Simulation summary

r2SCAN, with a whole hole run on Mo₂Cu₃O₉ in P1̄ finished: cross-section σ at the first oxygen K-edge NEXAFS peak with a full 1s hole = 1.032 Mb, energy of the first absorption maximum at the oxygen K edge in the full-core-hole (FCH) approximation = 530.81 eV, first-inflection energy of the oxygen K absorption edge with a full 1s core hole = 530.3 eV, O K-edge XAS energy at maximum intensity, E_max (FCH) = 532.6 eV